Computed values

r²SCAN+rVV10 predicts that the reaction O-[C6H15Si]* + MoCl5 → O-MoCl4* + [C6H15Si]Cl at a full inhibitor layer of (tert-butyl)(dimethylamino)dimethylsilane (bound by SiMe2(tBu)(NMe2) + H* → SiC6H15* + C2H7N; 2.1 per nm²) on amorphous SiO$_{2}$ with 4.1 OH/nm² (simulation cell cross-section 1.45 nm²) (remark: one patch of a glass that a learned potential made; the slab has a lower form) has a partial charge of the reacting O atom at the transition state from Bader analysis of -1.53 e, a partial charge of the reacting Si atom at the transition state from Bader analysis of 2.73 e, a partial charge of the reacting Mo atom at the transition state from Bader analysis of 2.09 e and a partial charge of the reacting Cl atom at the transition state from Bader analysis of -0.46 e.